| Formula | Space group | Case | Functional | Remark | Lowest Γ-point phonon frequency excluding acoustic modes (imaginary reported as negative) [1/cm] |
|---|---|---|---|---|---|
| NiAs-type titanium(II) sulfide | - | -3.6% uniaxial strain parallel to [1-100] | LDA | - | 260.1 |
| RbMgH2F | P4/mmm | - | PET-MAD-S 1.6 (machine-learned potential) | - | 165.8 |
| C2ClNO | P-1 | at 3 GPa | r2SCAN+D3(BJ) | - | 90.80 |
| NbCo3S4 | P-43m | - | MACE-MPA-0 (machine-learned potential) | not the ground state | 85.36 |
| CoPtCu | P4/nmm | - | MACE-MPA-0 (machine-learned potential) | - | 64.17 |
| ZrGe | Pnma | - | GGA-PBEsol | - | 105.0 |
| CaYLiS3 | C2/m | - | HSE | - | 88.21 |
| Sc5SbAs4 | Immm | - | SevenNet-0 (machine-learned potential) | - | 34.95 |